{"compound": "hexagonal MgSn₅", "space_group": "P-62m, No. 189", "method": "r2SCAN", "average volume per atom [Å³/atom]": 25.9}
{"compound": "rhombohedral Mg₄SeTe₃", "space_group": "R3m, No. 160", "method": "PBEsol", "average volume per atom [Å³/atom]": 31.5}
{"compound": "tetragonal Fe₅Pt₂Pd₂Ni", "space_group": "P4mm, No. 99", "method": "PBEsol", "average volume per atom [Å³/atom]": 12.8}
{"compound": "orthorhombic Y₃RhAlIn₂Ge₂", "space_group": "Ama2, No. 40", "method": "PET-OMAD-S (machine-learned potential)", "average volume per atom [Å³/atom]": 20.6}
{"compound": "tetragonal Sr₄SbTe₂Cl", "space_group": "I4/mmm, No. 139", "method": "r2SCAN", "average volume per atom [Å³/atom]": 36.5}
{"compound": "tetragonal SrGa₂S₄", "space_group": "I422, No. 97", "method": "PBEsol+D3(BJ)", "average volume per atom [Å³/atom]": 22.1}
{"compound": "monoclinic SrTeF₆", "space_group": "C2/m, No. 12", "method": "PBEsol", "average volume per atom [Å³/atom]": 22.4}
{"compound": "tetragonal Au₈Ag", "space_group": "I4/mmm, No. 139", "method": "PBEsol", "average volume per atom [Å³/atom]": 17.0}
{"compound": "Mo5Ir4Ni", "space_group": "P4/mmm", "method": "r2SCAN", "average volume per atom [Å³/atom]": 14.4}
{"compound": "trigonal Li₂NiCu₉", "space_group": "P-3m1, No. 164", "method": "PBEsol", "average volume per atom [Å³/atom]": 11.2}
{"compound": "orthorhombic TaPt₂Ni", "space_group": "Pmmn, No. 59", "method": "EAM (force field)", "average volume per atom [Å³/atom]": 14.6}
{"compound": "monoclinic Cs₃KAu₂P₂", "space_group": "Pm, No. 6", "method": "PBEsol", "average volume per atom [Å³/atom]": 32.1}
{"compound": "hexagonal RbMo₃Se₃", "space_group": "P6₃/m, No. 176", "method": "PET-MAD-S 1.6 (machine-learned potential)", "average volume per atom [Å³/atom]": 25.0}
{"compound": "monoclinic Ca₈PtIn₂", "space_group": "C2/m, No. 12", "method": "SevenNet-0 (machine-learned potential)", "average volume per atom [Å³/atom]": 31.9}
{"compound": "tetragonal BaFeRhAs₂", "space_group": "I-4m2, No. 119", "method": "PBEsol", "average volume per atom [Å³/atom]": 19.9}
{"compound": "trigonal Cd₂HgS₃", "space_group": "P3m1, No. 156", "method": "PBEsol+D3(BJ)", "average volume per atom [Å³/atom]": 24.5}
{"compound": "monoclinic Mg₂Hg₂PbGe₃As₈", "space_group": "C2, No. 5", "method": "GAM", "average volume per atom [Å³/atom]": 28.4}
{"compound": "monoclinic In₅P₃As₂", "space_group": "C2, No. 5", "method": "PBEsol", "average volume per atom [Å³/atom]": 26.5}
{"compound": "tetragonal CoGaGe", "space_group": "P4/nmm, No. 129", "method": "LDA", "remark": "doubtful", "average volume per atom [Å³/atom]": 13.5}
{"compound": "monoclinic InAl₅Se₅S", "space_group": "Cm, No. 8", "method": "PET-OMAD-S+D3(BJ) (machine-learned potential)", "average volume per atom [Å³/atom]": 23.4}
{"compound": "TaNb2Mo2W6", "space_group": "Cm", "method": "r2SCAN", "average volume per atom [Å³/atom]": 16.3}
{"compound": "triclinic SbPS", "space_group": "P1, No. 1", "method": "rVV10", "average volume per atom [Å³/atom]": 26.9}
{"compound": "rhombohedral SnTe₂", "space_group": "R-3m, No. 166", "method": "r²SCAN+D3(BJ)", "average volume per atom [Å³/atom]": 31.5}
{"compound": "tetragonal Ti₃Zn₂Ga", "space_group": "P4/mmm, No. 123", "method": "SevenNet-l3i5 (machine-learned potential)", "average volume per atom [Å³/atom]": 15.5}
{"compound": "orthorhombic NbCoP", "space_group": "Pnma, No. 62", "method": "r²SCAN+rVV10", "average volume per atom [Å³/atom]": 12.5}
{"compound": "orthorhombic AuCu₄Mg₃Zn", "space_group": "Fmm2, No. 42", "method": "SevenNet-l3i5 (machine-learned potential)", "average volume per atom [Å³/atom]": 15.1}
{"compound": "Ti2AlC", "space_group": "R3m", "method": "PET-OMat-S (machine-learned potential)", "average volume per atom [Å³/atom]": 14.0}
{"compound": "orthorhombic SrCo₂O₃", "space_group": "Cmmm, No. 65", "method": "r²SCAN+rVV10", "average volume per atom [Å³/atom]": 12.8}
{"compound": "hexagonal Ca₃IrAl₃Si₂", "space_group": "P-62m, No. 189", "method": "PET-OMAD-S (machine-learned potential)", "average volume per atom [Å³/atom]": 19.3}
{"compound": "orthorhombic TaPd₂Au", "space_group": "Fmmm, No. 69", "method": "HSE12s", "average volume per atom [Å³/atom]": 15.7}
{"compound": "MgAgInSe3", "space_group": "Cm", "method": "PBEsol", "average volume per atom [Å³/atom]": 26.9}
{"compound": "inverse perovskite Ba₃GeO", "space_group": "Pnma, No. 62", "method": "r²SCAN+D3(BJ)", "average volume per atom [Å³/atom]": 30.6}